Simulation summary

Formula  Space group  Case  Method  Remark  Result
Co-Pd-Ni compound Co₂Pd₂Ni  No. 107  (110) face, 7.4 Å film  r2SCAN  -  mean distance to the closest neighbouring atom 2.431 Å; slab thickness d between the centres of the outermost atoms 5.923 Å; closest atom–atom distance 2.344 Å
strontium magnesium zinc fluoride SrMgZn₂F₈  No. 65  (010) face, 3.5 Å film  HSE06  -  mean distance to the closest neighbouring atom 2.009 Å; slab thickness d between the centres of the outermost atoms 2.525 Å; closest atom–atom distance 1.888 Å
lanthanum scandium oxide La₃ScO₆  No. 38  (010) face, 9.3 Å film  HSE06  -  mean distance to the closest neighbouring atom 2.124 Å; slab thickness d between the centres of the outermost atoms 8.353 Å; closest atom–atom distance 1.868 Å
TiTaW2  F-43m  (110) surface, 9.0 Å film  r2SCAN  -  mean distance to the closest neighbouring atom 2.673 Å; slab thickness d between the centres of the outermost atoms 6.841 Å; closest atom–atom distance 2.629 Å
Hf2Ni4ZnGa  P-3m1  (11-20) surface, 10.1 Å film  r2SCAN  -  mean distance to the closest neighbouring atom 2.458 Å; slab thickness d between the centres of the outermost atoms 8.223 Å; closest atom–atom distance 2.402 Å
La3Al4Ge2  C2/m  (010) surface, 4.3 Å film  PBEsol  -  mean distance to the closest neighbouring atom 2.722 Å; slab thickness d between the centres of the outermost atoms 3.136 Å; closest atom–atom distance 2.601 Å
CaSc2Zn9  C2/m  (100) surface, 4.3 Å film  r2SCAN  -  mean distance to the closest neighbouring atom 2.603 Å; slab thickness d between the centres of the outermost atoms 2.968 Å; closest atom–atom distance 2.476 Å
Ir-Ni compound IrNi₄  No. 87  (101) face, 9.0 Å film  PBEsol  -  mean distance to the closest neighbouring atom 2.419 Å; slab thickness d between the centres of the outermost atoms 8.047 Å; closest atom–atom distance 2.376 Å
RbFeO6I  P312  (11-20) surface, 5.0 Å film  r2SCAN  -  mean distance to the closest neighbouring atom 1.887 Å; slab thickness d between the centres of the outermost atoms 5.070 Å; closest atom–atom distance 1.626 Å
disilver sulfide (Ag₂S)  No. 19  (001) face, 7.1 Å film  r2SCAN  -  mean distance to the closest neighbouring atom 2.435 Å; slab thickness d between the centres of the outermost atoms 6.259 Å; closest atom–atom distance 2.401 Å
Zr-Rh-Al compound ZrRh₅Al₄  No. 123  (110) face, 8.4 Å film  r2SCAN  -  mean distance to the closest neighbouring atom 2.577 Å; slab thickness d between the centres of the outermost atoms 7.196 Å; closest atom–atom distance 2.514 Å
AsIn₃S₂ (100)  No. 71  7.9 Å film  r2SCAN  -  mean distance to the closest neighbouring atom 2.644 Å; slab thickness d between the centres of the outermost atoms 7.913 Å; closest atom–atom distance 2.516 Å
La2ZnIrO6  P21/c  (010) surface, 8.6 Å film  HSE06  -  mean distance to the closest neighbouring atom 2.053 Å; slab thickness d between the centres of the outermost atoms 7.722 Å; closest atom–atom distance 1.910 Å
CrFe2Pd8  C2/m  (100) surface, 13.2 Å film  r2SCAN  not the ground state  mean distance to the closest neighbouring atom 2.585 Å; slab thickness d between the centres of the outermost atoms 11.92 Å; closest atom–atom distance 2.445 Å
barium nickel germanide BaNi₂Ge  No. 166  (112̄0) face, 8.2 Å film  r2SCAN  -  mean distance to the closest neighbouring atom 2.527 Å; slab thickness d between the centres of the outermost atoms 7.319 Å; closest atom–atom distance 2.327 Å
Ti5In2Sn  I4/mmm  (100) surface, 4.1 Å film  r2SCAN  -  mean distance to the closest neighbouring atom 2.822 Å; slab thickness d between the centres of the outermost atoms 2.557 Å; closest atom–atom distance 2.723 Å
thorium copper phosphide ThCu₂P₂  No. 164  (112̄0) face, 4.0 Å film  HSE06  -  mean distance to the closest neighbouring atom 2.395 Å; slab thickness d between the centres of the outermost atoms 2.061 Å; closest atom–atom distance 2.308 Å
Pd-Cu-Ga compound Pd₅CuGa₆  No. 65  (010) face, 6.5 Å film  r2SCAN  -  mean distance to the closest neighbouring atom 2.610 Å; slab thickness d between the centres of the outermost atoms 4.566 Å; closest atom–atom distance 2.569 Å
Nb-Mo compound NbMo  No. 129  (100) face, 4.5 Å film  r2SCAN  -  mean distance to the closest neighbouring atom 2.573 Å; slab thickness d between the centres of the outermost atoms 2.376 Å; closest atom–atom distance 2.546 Å
strontium gold tin selenide SrAu₂SnSe₄  No. 23  (010) face, 19.7 Å film  r2SCAN  -  mean distance to the closest neighbouring atom 2.547 Å; slab thickness d between the centres of the outermost atoms 18.94 Å; closest atom–atom distance 2.438 Å
zirconium molybdenum carbide Zr₂Mo₂C₃  No. 160  (112̄0) face, 7.9 Å film  r2SCAN  -  mean distance to the closest neighbouring atom 2.088 Å; slab thickness d between the centres of the outermost atoms 6.621 Å; closest atom–atom distance 1.970 Å
copper zinc gallium selenide CuZnGaSe₃  No. 8  (010) face, 5.9 Å film  HSE06  -  mean distance to the closest neighbouring atom 2.373 Å; slab thickness d between the centres of the outermost atoms 4.434 Å; closest atom–atom distance 2.322 Å
AgFO  -  slab model of the (010) surface, about 10 Å thick (on the ordered crystal's own axes), with Au for the outermost Ag  PBEsol  -  mean distance to the closest neighbouring atom 1.841 Å; vertical distance between the top and bottom atoms 8.188 Å; nearest-neighbour distance from a substitution site to the rest of the slab 2.030 Å
IMgSbSe₂ (010)  No. 12  8.1 Å film  HSE06  -  mean distance to the closest neighbouring atom 2.632 Å; slab thickness d between the centres of the outermost atoms 6.682 Å; closest atom–atom distance 2.563 Å